DFT results

| formula | symmetry | case | method | remark | Si 2p binding energy shift relative to defect-free bulk in the initial-state approximation (single atom 2.4 Å from the defect centre) [eV] | Si 2p binding energy shift relative to defect-free bulk in the initial-state approximation (single atom 2.5 Å from the defect centre) [eV] | Si 2p binding energy shift relative to defect-free bulk in the initial-state approximation (single atom 2.9 Å from the defect centre) [eV] | Si 2p binding energy shift relative to defect-free bulk in the initial-state approximation (single atom 3.6 Å from the defect centre) [eV] | Si 2p binding energy shift relative to defect-free bulk in the initial-state approximation (single atom 3.7 Å from the defect centre) [eV] | initial-state ΔE_B(Si 2p), defective minus perfect crystal, for a single atom 3.9 Å from the defect centre (lower signed value of 2 site types there) [eV] |
|---|---|---|---|---|---|---|---|---|---|---|
| 4H-SiC | P63mc | C-Ga pair (C_i–Ga_Si), 4H host, complex of charge -1 spanning the Si site (4 C atoms 1.88–1.89 Å away) and the C site (4 Si atoms 1.88–1.90 Å away) | DFT-r2SCAN | such values missed their lab check; the frozen core may make Si's shifts 10 to 20% too large | -0.59 | -0.77 | -0.76 | -0.32 | -0.48 | -0.45 |